Within DFT-PBEsol, La2KTe3 (P6_3/mmc) is found to have a bulk modulus B of 34 GPa. Within DFT-PBEsol, Th4HfGe3 (I4/mcm) is found to have a bulk modulus B of 93 GPa. As measured, CdTiO3 (perovskite, Pnma) has a bulk modulus of 212 GPa (adiabatic aggregate value). Within r2SCAN+U+rVV10, ilmenite CdTiO3 (R-3) is found to have a bulk modulus B of 176 GPa. CaH4P2O8 (P-1) was studied in DFT-r2SCAN, where its bulk modulus B equals 50 GPa.